Calculated properties

ScHOSe [#11] (lattice parameters set to LuHOSe values) was studied in GGA-PBEsol, where its mean electron effective mass equals 1.18 electron masses.
BeHg3Te4 [#115] was studied in EV93 (remark: doubtful: the gap is so narrow that the bands may be inverted), where its mean electron effective mass equals 0.03 electron masses.
Within GGA-PBEsol, Cu4In2Al2S6TeSe [#1] is found to have a mean electron effective mass of 0.12 electron masses.
SiSn [#156] ((0001) in-plane biaxial strain of -0.75%) was studied in GGA-PBEsol (remark: doubtful), where its mean electron effective mass equals 0.26 electron masses.
KSrBi [#129] was studied in GGA-PBEsol, where its mean electron effective mass equals 0.15 electron masses.
Within GGA-PBEsol, Mg4Zn3O7 [#160] ((11-20) in-plane biaxial strain of -3%) is found to have a mean electron effective mass of 0.34 electron masses.
BeCdHgS3 [#156] was studied in DFT-LDA, where its mean electron effective mass equals 0.13 electron masses.
La3TiO4Cl5 [Pnma] was studied in HSE, where its mean electron effective mass equals 2.05 electron masses.
Within HSE, Ag2Al2S3Te [#5] (+1.6% strain along the [001] axis, no transverse cell relaxation) is found to have a mean electron effective mass of 0.22 electron masses.
CsCaI3 [#63] was studied in r²SCAN, where its mean electron effective mass equals 0.66 electron masses.
Within r²SCAN, CdGeO3 [#167] is found to have a mean electron effective mass of 0.21 electron masses.
IrTeF [#156] was studied in DFT-LDA (remark: doubtful: it relaxed to a cell whose proportions differ from the given one's by over 8%), where its mean electron effective mass equals 1.12 electron masses.
Within DFT-LDA, GeS2 [#122] ((100) in-plane biaxial strain of +2%) is found to have a mean electron effective mass of 0.73 electron masses.
K2PdF3Cl [#38] was studied in GGA-PBEsol (remark: doubtful), where its mean electron effective mass equals 1.63 electron masses.
SOI2 [#11] was studied in rev-vdW-DF2, where its mean electron effective mass equals 0.59 electron masses.
InB3N4 [Amm2] was studied in r²SCAN (remark: doubtful), where its mean electron effective mass equals 0.39 electron masses.
Al3N2P [#36] (lattice parameters set to Ga3N2P values) was studied in GGA-PBEsol (remark: doubtful), where its mean electron effective mass equals 0.40 electron masses.
wurtzite AlN [P63mc] (+2.25% shear strain between [11-20] and [1-100]) was studied in HISS, where its mean electron effective mass equals 0.33 electron masses.
In4AlAs4Sb [#44] was studied in r²SCAN (remark: doubtful: the gap is so narrow that the bands may be inverted), where its mean electron effective mass equals 0.03 electron masses.
Ag2ZnSiSe2Te2 [#5] was studied in r²SCAN, where its mean electron effective mass equals 0.11 electron masses.
SiP2O6F2 [P-3] (+0.75% biaxial strain in the (0001) plane) was studied in DFT-LDA, where its mean electron effective mass equals 0.91 electron masses.
Within GGA-PBEsol, MgCdZn2S4 [#160] ((0001) in-plane biaxial strain of +1.5%) is found to have a mean electron effective mass of 0.17 electron masses.
Pb2MgSi2O7 [#113] was studied in r²SCAN, where its mean electron effective mass equals 0.39 electron masses.
Within r²SCAN, θ-Al2O3 [#12] (+2.25% shear, axes [100] and [010]) (remark: doubtful: the differences between the cells may be largely numerical noise or rounding) is found to have a mean electron effective mass of 0.39 electron masses.